Calculated properties

When the reaction Si-O + NH3 → Si-NH2 + H-O of one molecule with one Si-O bond in a-La2Si2O7 (at one 1.62 Å bond between the attacked Si (bonded to 4 O) and the leaving O (bonded to 1 Si and 2 La, at 85° and 125° to the bond), selected for its low transition state) is calculated with rev-vdW-DF2 on r2SCAN+rVV10 geometries (remark: not checked against measurements; a learned potential made the glass; other bonds change too; the search is unsure in glasses with a metal), the reactant complex energy with respect to the isolated molecule and the empty glass is -0.99 eV. When the removal of one surface atom as AsF3(g) on GaAs(110) slab, initially bare, with F surface coverage of 8.9 atoms per square nanometre (lateral cell area of 1.35 nm²) is calculated with HSE06//r2SCAN+rVV10 (remark: not checked against measurements; a rebuilt layer, which a real surface needn't reach; an upper bound), the E_removal (easiest site found, any ligands from the surface) is 2.96 eV. When the reaction AlCl3* → AlCl2* + Cl* on Al-terminated Al3Ta(110) precovered with 15.1 F per nm² (1.4 nm² cell) is calculated with rev-vdW-DF2 (remark: this method missed its lab check on clean surfaces' barriers; the surface itself rearranges; the layer rearranges into a lower form than its reference; it may split as it lands; counts from the reactant's rearranged layer; the search may have missed a lower arrangement of the layer; may include a further rebuilding of the surface), the activation energy from the adsorbed reactant is 0.19 eV. We ran r2SCAN on an In atom (bonded to 5 O at 2.05 to 2.49 Å) in amorphous mixed oxide of indium, gallium and zinc in the atomic proportions 2:1:3 (melt-quench model no. 3, without defects) (remark: such values missed their lab check, which had only other elements; a learned potential made the glass) and found that its C_Q(¹¹⁵In) is -177 MHz and its quadrupolar asymmetry parameter η_Q is 0.60. We ran harmonic transition-state theory on RPBE//rev-vdW-DF2 on the reaction H2* → 2 H* on Al-terminated RuAl(100) precovered with 3.7 N(CH3)2 per nm² (simulation cell of 1.07 nm² in the surface plane) (remark: the layer rearranges into a lower form than its reference; the layer has a lower arrangement that the search missed; counts from the reactant's rearranged layer) and found that its log10 of the forward rate constant in s⁻¹ at 200 °C is -1.6, its log10 of the forward rate constant in s⁻¹ at 300 °C is 0.3 and its log10 of the forward rate constant in s⁻¹ at 400 °C is 1.6. When Mg-substituted polar orthorhombic HfO2 with Mg on 6.25% of cation sites and 3.12% of the O sites vacant to compensate it (ε = -2% (biaxial), (111) film, Hf30Mg2O62 SQS supercell, uniform P reversal, oxygen moving across the cation planes via a Pbcm structure) is calculated with LDA (remark: the same calculation in r2SCAN+rVV10 missed its lab check; real films switch at far lower fields), the E_c (intrinsic, max. path slope, forward) is 26.2 MV/cm and the intrinsic coercive field from the maximum slope of the switching path, backward is 18.1 MV/cm. When S bound to the N vacancy in tantalum mononitride (space group P-6m2) is calculated with RPBE on rescaled r2SCAN geometries (remark: not checked against measurements; the small cell strains the interstitial, raising its energy), the log10 of the vacancy concentration per host atom required to trap 50% of the S at 100 °C is -110.3, the log10 of the vacancy concentration per host atom required to trap 50% of the S at 400 °C is -60.9 and the log10 of the vacancy concentration per host atom required to trap 50% of the S at 800 °C is -38.0. We ran HSE06 on the Si–Si complex (Si_Hf–Si_Hf) in monoclinic hafnia (space group P21/c) (M_tot = 1 μ_B at q = -1, M_tot = 0 μ_B at q = -2) (remark: one charge is never the lowest (negative U)) and found that its E(-/2-) - E_VBM is 4.73 eV and its E_CBM - E(-/2-) is 0.99 eV. When an antiparallel-stacked heterobilayer of MgCl2 atop GaS with the stacking sequence AbbA BaC (atomic planes listed from the bottom, A/B/C for anions, layers strained to share one in-plane unit cell) is calculated with r2SCAN+rVV10 (remark: not checked against measurements), the distance from the top atomic plane of the lower layer to the bottom atomic plane of the upper layer is 3.187 Å, the Δφ (electrostatic potential in vacuum, above minus below) is 86.5 mV, the interlayer shear frequency ω_S in the rigid-layer model is 17.9 cm^-1, the rigid-layer LBM frequency is 37.2 cm^-1 and the electron transfer between the layers (positive when the upper layer gains electrons) is -2.12 ×10¹² cm⁻². When a surface Ga atom (bonded to 4 O, and to O of the adsorbate; 2.3 Å below the adsorbate-free surface's top heavy atom) beside the adsorbed product of the step O-GaEt2* + H2O → O-GaEt(OH)* + C2H6 (earlier: GaEt3 binds at O-H and loses Et as C2H6) on amorphous InGaZnO4 surface at a coverage of 6.9 OH per nm² (adsorption density 0.86 nm⁻²) is calculated with r2SCAN ΔSCF on r2SCAN+rVV10 geometries (remark: its lab check passed, but had no case like this; one small patch, and a learned potential made the glass; the surface is metastable, as it has a lower form; the product may have lower forms), the gallium 2p3/2 core-electron binding energy shift (ΔCEBE) from the same level in the substrate is 0.22 eV, the initial-state term of ΔE_B(Ga 2p3/2) relative to the substrate line is -0.02 eV and the core-hole screening contribution to the Ga 2p3/2 BE shift relative to the substrate signal is 0.24 eV. When RhCl(CO)2* → Rh(CO)2* + Cl* on H-precovered Al/Rh-terminated RhAl(110) (11.9 H/nm²) (simulation cell of 1.01 nm² in the surface plane) is calculated with harmonic transition-state theory on r2SCAN+rVV10//rev-vdW-DF2 (remark: the same calculation in rev-vdW-DF2 missed its lab check on clean surfaces' barriers; the barrier may be too high, as the path starts above the reactants' lowest state; the saddle has no imaginary mode on a rigid slab; may be too fast, as any rise to the separated fragments isn't counted), the log10 of the forward rate constant in s⁻¹ at 200 °C is 5.8, the log10 of the forward rate constant in s⁻¹ at 300 °C is 7.1, the log10 of the forward rate constant in s⁻¹ at 400 °C is 8.0 and the log₁₀ of the reaction probability per gas-surface collision at 300 °C, without blocking by the layer is 0.0. When Au diffusion via vacancies in Al1 Os1 (space group Pm-3m) (Al sublattice, paired with V_Al, rich limits at the elemental references or the onset of spontaneous vacancy formation, other compounds not considered) is calculated with r2SCAN (remark: this method missed its lab check; a lower, disordered structure isn't counted; an upper bound; diffusion in real samples may be far faster), the diffusion activation energy at the equilibrium vacancy concentration under Os-rich conditions is 5.81 eV and the diffusion activation energy at the equilibrium vacancy concentration under Al-rich conditions is 6.69 eV. When polar orthorhombic (Pca21) HfO2 with N on 3.12% of the anion sites and compensating vacancies on 1.56% of the O sites (biaxially strained (+2%) (111) film, Hf32O61N2 cell, single-domain polarization reversal passing through the tetragonal phase) is calculated with r2SCAN+rVV10 (remark: the tetragonal structure is distorted), the volume per cation at the transition state is 33.92 Å³ and the computed energy band gap (at the transition state) is 4.10 eV. When C–SiH3 bond scission in cyclo[C(CH2CH3)(SiH3)CHCHCHCH]* giving (EtCp)* + SiH3* on Ni/Si-terminated NiSi(010) (lattice axes b < a < c) is calculated with RPBE//rev-vdW-DF2, the activation energy from the adsorbed reactant is 1.16 eV and the E_TS − E(gas-phase reactant) is 0.24 eV. We ran r2SCAN + T-matrix and Boltzmann transport on Rh on Zn's site in wurtzite ZnO (space group P63mc) (neutral, 3 unpaired electrons, 1e20 defects/cm³) (remark: this method missed its lab check; leaves out scattering by the defect's spin or reorientation; the longest shear waves are probably too slow) and found that its avg. phonon-defect scattering rate (ΔIFC only, f = 0.5 THz) is 0.053 ns⁻¹ and its avg. phonon-defect scattering rate (ΔIFC only, f = 1 THz) is 0.74 ns⁻¹. When the reaction Si-H* + WF6 → Si-WF5* + HF (ligand exchange on a hydrogen-ended surface) on 4H-SiC(0001), with one H on each top Si atom (periodic cell with a 0.98 nm² cross section) is calculated with transition-state theory on rev-vdW-DF2//r2SCAN+rVV10 (remark: not checked against measurements; a lower path may exist; on the hexagonally stacked one of this polytype's two terraces), the log10 of the rate constant (s⁻¹) for reaction from the adsorbed state at 300 °C is -13.9 and the log10 of the rate constant (s⁻¹) for reaction from the adsorbed state at 400 °C is -10.0. We ran ωB97M-V/SMD//B3LYP-D4 with no outer waters on Mo(C4H4O6)(H2O)3⁺ (aq) (octahedral, quartet, ligand bound by 1 alcohol OH and 2 carboxyl O, protonated at alcohol O and coordinated alcohol O; ligand, in any protonation state: L-tartrate) and found that its IAO charge on Mo is 1.52 e, its q_IAO(L-tartrate) is -1.14 e, its average IAO charge per water ligand is 0.21 e, its intrinsic atomic orbital (IAO) charge of the most positive hydrogen is 0.450 e and its spin population on Mo is 2.85. We ran optB88-vdW//rev-vdW-DF2 on the reaction Ru(C6H6)(tmm)* → Ru(CH2C(CH)CH2)(C6H6)* + H* on Ru(0001) precovered with 10.1 H per nm² (1.59 nm² cell, tmm: trimethylenemethane) (remark: the same calculation in rev-vdW-DF2 missed its lab check on clean surfaces' barriers; the search may have missed a lower arrangement of the layer; any barrier to entering the layer is left out) and found that its E_TS − E(gas-phase reactant) is -0.78 eV. We ran optB88-vdW on rev-vdW-DF2 geometries on an ordered monolayer of the phosphonic acid C11H25O4P (R-PO(OH)2 → RPO3H* + ½ H2, R = 11-hydroxyundecyl) on bare Rh(111) surface (remark: this kind of calculation missed its lab check) and found that its packing density with the lowest energy per molecule among 3.22, 4.02 and 4.6 is 4.02 molecules/nm². We ran DD-PBE0 on an O vacancy with one H inside, in amorphous InWO (cation ratio In:W = 5:1) (remark: a learned potential made the glass; not checked against measurements; leaves out levels buried in the valence band; some of its traps are shallow in r2SCAN, and may ionise in a larger cell) and found that its σ of the occupied KS defect level over sites, charge -1 is 0.41 eV. When an Au interstitial defect (Au_i) in N2 Ta1 Ti1 (space group I41/amd) (ordered alloy) is calculated with r2SCAN (remark: not checked against measurements; it pushes an atom of N off its site), the heat of solution of Au from bulk gold is 10.31 eV. When a Zn atom (in C2H5Zn; bonded to C, and to 3 Ta of the surface) of reacted ZnEt2 (split into C2H5Zn (on Ta) and C2H5 (on Ta)) on clean Ta(110) surface (adsorption density 0.81 nm⁻²) is calculated with PBEsol ΔSCF on r2SCAN+rVV10 geometries (remark: not checked against measurements; other products may be lower), the work-function-corrected Zn 2p3/2 core-level shift relative to Zn bonded to 2 C in gaseous ZnEt2 (adsorbate-free surface Φ added) is -2.35 eV. When GaN in the P63mc structure containing 6.1×10²⁰ tin impurities per cubic centimeter on 1.39% of the nitrogen lattice positions (neutral dopants in a periodic supercell, undoped r2SCAN lattice parameters, without SOC) is calculated with LAK on r2SCAN geometries (remark: not checked against measurements; one dopant per cell can't show mixed charge states), the host-band free-carrier count per dopant is 0.00. We ran r2SCAN+rVV10 on the band of the O-H stretch of hydrogen-bonded OH bonded to three In (one mode per cell) at the reacting site after the step O-H* + HfCl4 → O-HfCl3* + HCl on (111)-oriented bixbyite In2O3 with a hydroxylated surface (bridging OH: 3.4 nm⁻²) (lateral cell size 1.8 nm²) (remark: such values missed their lab check in r2SCAN+rVV10; the product may have lower forms; rough for a hydrogen-bonded group) and found that its anharmonic frequency (Morse estimate) is 3345 cm^-1.